First-principles data

amorphous InZnO_x (In/Zn = 1/2), Zn atom (bonded to 4 O at 1.93 to 2.09 Å) (the lower in coupling of 2 such), melt-quench model no. 4, without defects / r²SCAN with semicore states (remark: such values missed their lab check; a learned potential made the glass; the sign means little, as η is near 1) / ⁶⁷Zn quadrupole coupling C_Q (eQV_zz/h) -22.8 MHz
amorphous GaZnO_x (Ga/Zn = 5/1), Zn atom (bonded to 4 O; 3.19 Å from the defect) at interstitial H (charge -1; as H on metal; nearest metals Ga at 1.5 Å, Zn at 2.1 Å, Ga at 2.5 Å, Ga at 2.8 Å and Ga at 2.9 Å) / LAK on r²SCAN geometries (remark: such values missed their lab check; a learned potential made the glass; usually not the lowest form at this charge) / ⁶⁷Zn quadrupole coupling C_Q (eQV_zz/h) 10.0 MHz